ErScNb2Ru4(112) surface (space group P4/mmm) by DFT (r2SCAN) → specific surface energy 2.23 J m-2
ZnGa2SnN4 (space group I-4) by hybrid DFT (HSE06) → net magnetic moment μ 0.00 Bohr magnetons per atom
ordered Cd0.5Zn0.5Sb2 (space group P212121) by r2SCAN+rVV10 → volume per atom 32.9 A^3/atom
Pb4MgS5 (space group I4/m) by DFT (r2SCAN) → G 28 GPa, Young's modulus 71 GPa